r2SCAN+rVV10 run on wurtzite AlN with Ti on 2.08% of the cation sites and C on 2.08% of the anion sites, zero external stress, random alloy modelled by one Al₄₇TiCN₄₇ SQS finished: average QTAIM atomic charge of N = -2.48 e